DFT results

[r2SCAN+rVV10] 2-atom Mo cluster on hydroxylated monoclinic HfO2(-111), with 2.3 terminal OH and 2.3 bridging OH per nm², energetically preferred 3D or upright adsorption geometry: smallest Mo-Mo separation within the cluster = 2.00 Å, distance to the nearest surface O atom = 2.27 Å, net atomic charge summed over the cluster, Bader method = 0.17 e, cluster net spin magnetic moment from Hirshfeld analysis = 0.4 μ_B, cluster–substrate binding energy excluding the relaxation of the detached cluster (positive = bound) = 1.30 eV